Computed values

* Sc8AsP3Se4 (R-3m): r2SCAN meta-GGA crystallographic density D_x 4.412 g/cm³, nearest-neighbor distance averaged over all atoms 2.662 angstrom, length of lattice vector a 7.617 angstrom, c-axis lattice parameter 18.95 angstrom, As–neighbour distance averaged over the 6 closest atoms 2.663 angstrom, P–neighbour distance averaged over the 6 closest atoms 2.617 angstrom